DFT results

Ru/BAs(110) Schottky junction
functional: r²SCAN
interface energy: 1.45 J/m²